First-principles data

| Crystal | Space group | Method | Formation energy [eV/atom] |
|---|---|---|---|
| As4 Sn2 Ti1 | R-3m | r2SCAN+rVV10 | -0.13 |
| Al1 Ni1 O6 Ta1 | P2/c | r2SCAN+U | -2.40 |
| ordered Ag3AuTe1.5S0.5 | R32 | r2SCAN+rVV10 | -0.08 |
| Mn12 Ni4 Ta1 Ti3 Zr4 | R3 | DFT-r2SCAN | -0.18 |